{"formula": "amorphous InGaZnO4 of low density (4.75 g/cm³)", "case": "O atom (bonded to 2 Ga and 1 Zn; 2.82 Å from the defect) at an O vacancy holding one H (charge -1; as H on metal; the missing O was bonded to 2 In and 1 Ga; nearest metals Ga at 1.7 Å, In at 2.6 Å, Ga at 3.2 Å, Zn at 3.3 Å and In at 3.5 Å)", "xc": "HSE06 on r2SCAN geometries", "remark": "such values missed their lab check; a learned potential made the glass; it may ionize in a larger cell; metals trap two of the electrons, and in HSE06 such forms are almost never as stable as charge +1; the sign means little, as η is near 1", "¹⁷O quadrupole coupling C_Q (eQV_zz/h) [MHz]": 5.35}